GGA-PBEsol gives CsCdP (P6₃/mmc, #194) an energy of formation of -0.34 eV per atom.
LAK predicts that La₅PdSn₂ (I4/mmm, #139) (remark: doubtful: it includes the strain energy of another functional's geometry) has an energy of formation of -0.40 eV per atom.